Calculated properties

compound  space group  system  method  remark  result
MgO  Fm-3m  Ti on Mg's site, net spin 0 μB at charge +2 and 1 μB at charge +1  DD-r2SCAN  the carrier changes its orbital on the way; such barriers missed their lab check, and real ones can be far lower  nonradiative electron capture barrier in the Marcus approximation, charge state +2 before capture 2.08 eV; height of the crossing point above the initial-state minimum in the configuration coordinate diagram, hole capture at q = +1 1.19 eV; activation barrier for capture of a hole at charge +1, Marcus model 1.04 eV
β-gallium sesquioxide  C2/m  pair made of Ca incorporated on the Ga sublattice and a vacant Ga site (CaGa–VGa), on Ga bonded to 4 O at 1.84 Å on average and Ga bonded to 6 O at 2.00 Å on average, magnetization 1 μB per cell at charge +1 and 2 μB per cell at charge 0  DD-r2SCAN  the same atoms are lower as another defect; the spin is unsure; may be a broken-symmetry spin state; the host also self-traps holes; such barriers missed their lab check, and real ones can be far lower  activation barrier for capture of a hole at charge 0, Marcus model 0.04 eV
ordered Hf₀.₅Zr₀.₅O₂  Pc  interstitial N atom (Nᵢ), total magnetic moment 1 μB for q = +2 and 0 μB for q = +1, metastable configuration at q = +1  HISS  such barriers missed their lab check, and real ones can be far lower  nonradiative electron capture barrier in the Marcus approximation, charge state +2 before capture 0.93 eV
rutile titanium(IV) oxide  P4₂/mnm  Cu incorporated on the Ti sublattice (CuTi), total magnetic moment 1 μB for q = -2 and 0 μB for q = -3  DD-r2SCAN  a lower electronic state was found; depends on the cell's size; the host also self-traps holes; such barriers missed their lab check, and real ones can be far lower  activation barrier for capture of a hole at charge -3, Marcus model 1.79 eV
α-quartz silicon(IV) oxide  P3₂21  pair made of Al incorporated on the Si sublattice and Zr incorporated on the Si sublattice (AlSi–ZrSi), total magnetic moment 2 μB for q = +1 and 1 μB for q = 0, metastable configuration at q = +1  HISS  the same atoms are lower as another defect; a real capture probably passes through an excited state; from an extrapolated curve; such barriers missed their lab check, and real ones can be far lower  activation barrier for capture of a hole at charge 0, Marcus model 0.12 eV
HfO2  Pca21  N on O's site, on the O site with 3 Hf neighbours at a mean 2.10 Å, net spin 0 μB at charge +3 and 1 μB at charge +2  DD-r2SCAN  it has rearranged away from the named sites; a lower electronic state was found; the carrier changes its orbital on the way; one vibration describes it poorly; such barriers missed their lab check, and real ones can be far lower  nonradiative electron capture barrier in the Marcus approximation, charge state +3 before capture 0.26 eV; height of the crossing point above the initial-state minimum in the configuration coordinate diagram, hole capture at q = +2 0.14 eV; activation barrier for capture of a hole at charge +2, Marcus model 0.16 eV
zinc-blende gallium monophosphide  -  Hf incorporated on the Ga sublattice (HfGa), total magnetic moment 0 μB for q = +1 and 1 μB for q = 0  HSE  such barriers missed their lab check, and real ones can be far lower  nonradiative electron capture barrier in the Marcus approximation, charge state +1 before capture 1.04 eV
bixbyite diindium trioxide  Ia3̄  pair made of Ga incorporated on the In sublattice and a vacant In site (GaIn–VIn), In sites with 6 O ligands, mean bond length 2.19 Å, and 6 O ligands, mean bond length 2.19 Å, net spin moment 1 μB when the charge is -2 and 0 μB when it is -3, metastable geometry at charge -3  r²SCAN  one charge is never the lowest (negative U); the host also self-traps holes; such barriers missed their lab check, and real ones can be far lower  activation barrier for capture of a hole at charge -3, Marcus model 0.13 eV